DFT results

a-Si3N4 with 4.3 NH2/nm² and 4.3 NH/nm², reaction C5H9O2* + H* → tBuCOOH at a full inhibitor layer of pivalic acid (bound by tBuCOOH + NH2* → C5H9O2* + NH3; 3.4 per nm²), 1.16 nm² supercell; transition-state theory on HSE06-D3(BJ)//r2SCAN+rVV10 (remark: r2SCAN+rVV10 missed its lab check on layers' densities and losses; a higher saddle may lie on the way; its edge-sharing tetrahedra may be unusually reactive; one patch of a glass that a learned potential made; the slab has a lower form); Arrhenius activation energy of the forward reaction (250 °C) 3.14 eV; log10 of the rate constant of the forward reaction in s⁻¹ (250 °C) -16.7; log10 of the reverse rate constant in s⁻¹ (250 °C) -0.2
(101)-oriented alpha-cristobalite SiO2 with 4.9 Q3 Si-OH surface sites per nm², band of the symmetric In-C stretch of CH3 bonded to In (one mode per cell) at the reacting site after the step O-H* + InMe3 → O-InMe2* + CH4, cell area 1.6 nm²; GGA-PBEsol (remark: the product may have lower forms); mean length of the stretching bonds 2.128 Å
the gas-phase ligand exchange Rh(Me-amd)(CO)2 + AlH3 → RhH(CO)2 + AlH2(Me-amd), Me-amd: N,N'-dimethylacetamidinate; r2SCAN-D4 on a saddle from the learned potential OrbMol-v2 (remark: not checked against measurements; DFT didn't confirm this saddle); transition-state electronic energy relative to the separated reactants (singlet path, step 2 of 2) -173.0 kJ/mol
amorphous oxide with a metal composition of In:Ga:Zn = 10:1:1, O atom (neighbours Zn at 1.99 Å (which has 4 O), In at 2.17 Å (5 O), In at 2.28 Å (6 O), In at 2.38 Å (6 O); 2.6 Å from the defect) at an O vacancy (charge +2; the missing O was bonded to 3 In; nearest metals In at 2.4 Å, In at 2.6 Å, In at 2.9 Å, In at 2.9 Å and Zn at 3.2 Å), broadening = 1 eV, energy calibrated to expt. ZnO peak; r2SCAN with a full core hole (remark: such values missed their lab check; a learned potential made the glass); onset of the O K-edge absorption (where the cross-section reaches 0.25 Mb) 531.20 eV; centroid of the O K-edge absorption (over 528 to 548 eV) 537.74 eV; peak energy of the O K-edge absorption (1st of 2 peaks) 532.7 eV; peak energy of the O K-edge absorption (2nd of 2 peaks) 539.0 eV
HfO2 [Pca21], C on O's site, charge +3, spin 1/2, on the O site with 4 Hf at a mean 2.18 Å, about C1 symmetry, nucleus: Hf with 7 O at 2.02 to 2.28 Å, 3.21 Å from the atom with the most spin; PBEsol on HSE06 geometries (remark: the electron may be partly the host's own); net spin on the atom (in its Voronoi cell) 0.014 electrons
amorphous Al2O3 with 7.2 OH per 100 Å² of surface, methoxo(methyl)bis(methylcyclopentadienyl)hafnium adsorbed, 2.22 nm² supercell; transition-state theory on optB88-vdW//r2SCAN+rVV10 (remark: not checked against measurements; includes a rearrangement of the surface; one patch of a glass that a learned potential made; the slab has a lower form); Arrhenius activation energy of molecular desorption (250 °C) 1.38 eV; log10 of the rate constant of molecular desorption in s⁻¹ (150 °C) 6.3; log10 of the rate constant of molecular desorption in s⁻¹ (250 °C) 9.4; log10 of the rate constant of molecular desorption in s⁻¹ (350 °C) 11.5; log10 of the rate constant of molecular desorption in s⁻¹ (450 °C) 13.0
bond-breaking step that turns adsorbed CH3NCHCH into adsorbed CH3NCHC plus hydrogen adatom on Co/Si-terminated CoSi(100); rev-vdW-DF2 (remark: not checked against measurements); reaction energy (each species adsorbed separately) -0.07 eV
ZrN [Fm-3m], manganese substituting for zirconium (Mn_Zr); r²SCAN; Bader charge of Mn 1.27 e; magnetic moment of Mn 4.15 μB; relaxation volume -1.9 Å³; shortest Mn-N distance 2.30 Å
H_O (one H on an O site) in amorphous In-Ga-Zn oxide with In:Ga:Zn = 1:1:4, charge +1, H coordinated by In at 1.80 Å and Zn at 1.95 Å, nearest-neighbour O of H at 2.60 Å; r²SCAN (remark: a learned potential made the glass; this method's wavenumbers just missed their lab check); highest harmonic wavenumber of H 1518 cm-1; Bader charge of H -0.41 e
rutile TiO2/SnO2 (001) superlattice, alternating 2 and 1 cation layers, zero stress, space group P21/c, ideal rutile axes with a ≤ b; GGA-PBEsol (remark: the same calculation in PBEsol on the r2SCAN+rVV10 structure missed its lab check; the rutile cell can't hold a distortion that may lower it); optical permittivity along a 5.98; optical permittivity along b 6.12; optical permittivity along c 6.96
product complex of the gas-phase reaction Hf(CH3O)(MeCp)2(CH3) + Si(NH2)4 → Hf(CH3O)(MeCp)2(NH2) + Si(CH3)(NH2)3, singlet; second reactant: a molecular model of an amino group; surface modeled: silicon nitride; PBE0-D3(BJ)//ωB97X-D3(BJ) (remark: not checked against measurements); enthalpy at 298 K relative to the separated reactants -48.2 kJ/mol
Co(PF3) on Co(0001); optB88-vdW//rev-vdW-DF2 (remark: the same calculation in rev-vdW-DF2 missed its lab check; a bond is so stretched that an adsorbate may be little more than its pieces; a ligand is bound by another atom than usual; some starts fell apart, so it may be short-lived); formation energy (against Co(s), HF(g), PH3(g) and H2(g)) -1.96 eV
HCHO(ads) → HCO(ads) + H(ads) on Ir(111) at a CH precoverage of 3.9 nm⁻², surface cell area 1.03 nm²; r2SCAN+rVV10//rev-vdW-DF2 (remark: the same calculation in rev-vdW-DF2 missed its lab check on clean surfaces' barriers; the saddle is mainly another motion than the bond's breaking); activation barrier from the adsorbed reactant 0.11 eV; reverse activation barrier from the separately adsorbed products 0.78 eV
amorphous oxide with a metal composition of In:Ga:Zn = 1:3:6, O atom (neighbours Ga at 1.86 Å (which has 4 O), Zn at 1.95 Å (4 O), Zn at 2.00 Å (3 O), Zn at 2.24 Å (4 O); 2.69 Å from the defect) at an O vacancy (charge 0; the missing O was bonded to 4 Zn; nearest metals Zn at 1.6 Å, Zn at 1.7 Å, Zn at 1.8 Å, Zn at 1.9 Å and Zn at 2.7 Å); r²SCAN (remark: not checked against measurements; a learned potential made the glass; with the core hole its sign may differ); initial-state O 1s binding-energy shift (relative to its element's mean in the defect-free film) 0.04 eV; initial-state O 1s binding-energy shift (relative to the same atom without the defect) 0.24 eV
InGaZnO4 [P2/m], nitrogen-vacancy pair (N_O–V_In), Ga and Zn ordered in rows, charge 0, spin 1, on the In site with 6 O at a mean 2.19 Å and the O site with 1 Ga and 3 In at a mean 2.15 Å, about C1 symmetry, nucleus: In with 5 O at 2.09 to 2.26 Å and 1 N at 2.45 Å, 2.45 Å from the atom with the most spin; HSE06; quadrupole coupling eQVzz/h of ¹¹⁵In 216 MHz; field-gradient asymmetry η 0.47; net spin on the atom (in its Voronoi cell) 0.034 electrons; net s spin on the atom (in its PAW sphere) 0.008 electrons; net p spin on the atom (in its PAW sphere) 0.014 electrons; net d spin on the atom (in its PAW sphere) 0.009 electrons
isolated system of one neutral sulfur atom and one neutral lutetium atom, lowest-energy spin-unrestricted solution found; scalar-relativistic ωB97M-V (remark: unlike r2SCAN's); net number of unpaired spins (1.1 Å apart) 1
HfO2 in the tetragonal P42/nmc structure with Ca replacing 3.12% of the cations, charge-balanced by vacancies on 1.56% of the O sites, coherent with the (001) plane of the polar phase at -2% biaxial strain, in its own most stable orientation, one SQS supercell (Hf31CaO63); LDA (remark: the same calculation in r2SCAN+rVV10 missed its lab check); mean static permittivity (at fixed strain) 40.6; static permittivity normal to the film (at fixed strain, with its fourfold axis in the film's plane) 56.0; lowest principal static permittivity (at fixed strain) 19.4; middle principal static permittivity (at fixed strain) 45.6; highest principal static permittivity (at fixed strain) 56.8
aqueous cleavage of the Si-O bond of Si(CH(CH3)2)(OH)2-OSiH3 (a cluster model of a low-k film or a silane's monolayer) by F⁻, associative attack at 1 molar etchant, with 3 more water molecules included explicitly; ωB97M-V/C-PCM//B3LYP-D4 (remark: this method missed its lab check); Gibbs energy of the reactant complex relative to the separated reactants (25 °C) 15.9 kJ/mol; Gibbs energy of the first transition state relative to the separated reactants (Si-F forms, 25 °C) 49.9 kJ/mol; Gibbs energy of the intermediate relative to the separated reactants (adduct, 25 °C) 44.2 kJ/mol; Gibbs energy of the second transition state relative to the separated reactants (Si-O breaks, 25 °C) 67.6 kJ/mol; Gibbs energy of the product complex relative to the separated reactants (25 °C) 30.7 kJ/mol
step in which adsorbed MoO2(CH3)I and adsorbed H react to give adsorbed MoO2I and adsorbed CH4 on Mo(110); harmonic transition-state theory on r2SCAN+rVV10//rev-vdW-DF2 (remark: the same calculation in rev-vdW-DF2 missed its lab check on barriers; a bond is so stretched that an adsorbate may be little more than its pieces; the saddle is only one stage's, and another may be higher; DFT didn't follow the whole path); log10 of the backward rate constant in s⁻¹ (300 °C, per site at unit coverages) 7.6
amorphous oxide with a metal composition of In:Ga:Zn = 2:3:1, In atom (bonded to 6 O; 3.01 Å from the defect) at interstitial H (charge -1; as H on metal; nearest metals Zn at 1.6 Å, Ga at 1.9 Å, Zn at 2.3 Å, Ga at 2.8 Å and Ga at 3.0 Å); LAK on r2SCAN geometries (remark: such values missed their lab check, which had only other elements; a learned potential made the glass; usually not the lowest form at this charge); quadrupole coupling C_Q of ¹¹⁵In 114 MHz
wurtzite AlN [P63mc], C on N's site, net spin 1 μB at charge 0 and 0 μB at charge -1; DD-r2SCAN (remark: this level is far from its measurements; such barriers missed their lab check, and real ones can be far lower); Marcus capture barrier (hole capture at charge -1) 0.58 eV
water-only wet etch step on an oxidized Ge nitride surface (cluster Ge(OH)3-NH2, Ge-N bond hydrolyzed), associative reaction in pure water with 3 more waters included explicitly; r2SCAN-D4/SMD//B3LYP-D4 (remark: this method missed its lab check); Gibbs energy barrier at 25 °C (largest rise from the reactants or any minimum reached first) 23.7 kJ/mol; log10 of the Eyring rate per bond in s⁻¹ (25 °C, in pure water) 8.6
reaction intermediate for Ge–Si bond cleavage by F⁻ in Ge(GeH3)2(OH)-SiH3 (SiGe cluster model) in aqueous solution, 3 further explicit waters, etchant at 1 mol/L, direct path with no adduct; at this point: with the bond broken and a new group on the center; B3LYP-D4/C-PCM; Ge-Si distance (bond to the leaving group) 4.212 Å; Ge-F distance (new bond) 1.823 Å; angle between the new bond and the bond to the leaving group 96 degrees
Al(CH3CH(CH2)CH3)2Cl* → Al(CH3CH(CH2)CH3)Cl* + CH3CH(CH2)CH3* on the Al/Rh-terminated RhAl(110) surface; harmonic transition-state theory on RPBE//rev-vdW-DF2; log10 of the backward rate constant in s⁻¹ (300 °C, per site at unit coverages) 6.4; log10 of the reaction probability per collision from the gas (300 °C) -7.2